DFT results

According to HISS, Fe_Ir (5-fold site) in Ir5Ge7 (space group I4mm, tetragonal) (1 out of 15) has an average DOS within approximately ±0.4 eV of the Fermi level of 0.323 states/eV per atom.
According to DFT (PBEsol), Cu substituting for Co in Co3NiAs3S5 (space group R3) (1 in 6) has an average DOS within approximately ±0.4 eV of the Fermi level of 0.479 states/eV per atom.